Simulation summary

ScCr3As3 in C2/m; r²SCAN+rVV10; maximum on-site magnetic moment 3.21 μB; saturation magnetisation μ_0M_s 0.00 T; magnitude of the spin polarization at the Fermi level 0.00 %; lowest energy among non-FM spin configurations, referenced to FM -92 meV per magnetic atom